We ran r²SCAN on N4 O2 Rb1 Ta1 Zr4 in P$\bar{6}$m2, no. 187 and found that its energy of formation is -2.02 eV per atom.